* bare MgO(100), ordered monolayer of the amine C18H39N (R-NH2 → RNH2*, R = octadecyl), 3.25 molecules per nm², 2 per cell: optB88-vdW on rev-vdW-DF2 geometries (remark: this kind of calculation missed its lab check; such changes were mostly too negative) work function shift ΔΦ on coating (vacuum-level step, excluding band bending) -1.28 eV
* clean ZrN(100) surface with an adsorbed Sb_2 cluster, most stable cluster geometry obtained, surface reaction not included: RPBE (remark: the same calculation in r2SCAN+rVV10 missed its lab check) energy released per atom when isolated adatoms aggregate into the cluster (positive if exothermic) -0.09 eV, reaction energy for cluster(N) → cluster(N−1) + isolated adatom, all adsorbed -0.18 eV, per-atom atomisation energy of the adsorbed cluster into gas-phase atoms, leaving the clean slab 2.48 eV
* amorphous In-Zn oxide (In:Zn = 1:1), In atom (bonded to 6 O; 3.03 Å from the defect) at an O vacancy with one H 3.4 Å away (charge -1; as H on metal; the missing O was bonded to 3 In and 1 Zn; the metals nearest to the vacant site are Zn at 1.6 Å, In at 1.9 Å, In at 1.9 Å, In at 2.8 Å and In at 3.4 Å): LAK on r²SCAN geometries (remark: such values missed their lab check, which had only other elements; a learned potential made the glass; it may ionize in a larger cell; metals trap two of the electrons, and in HSE06 such forms are almost never as stable as charge +1) quadrupole coupling constant C_Q of ¹¹⁵In 223 MHz
* gallium zinc oxide (amorphous, 1 Ga per 5 Zn), Zn atom (bonded to 4 O; 3.39 Å from the defect) at an O vacancy (charge +2; the missing O was bonded to 2 Ga and 1 Zn; nearest metals Ga at 2.1 Å, Zn at 2.6 Å, Zn at 3.0 Å, Ga at 3.3 Å and Zn at 3.4 Å): r2SCAN (remark: not checked against measurements; a learned potential made the glass; without the cell's charged background, about 0.2 eV higher per unit of positive charge; with the core hole its sign may differ) initial-state Zn 1s core-level binding energy shift relative to the Zn average in the defect-free film -0.26 eV, initial-state zinc 1s core-electron binding energy minus that of the same atom without the defect 0.18 eV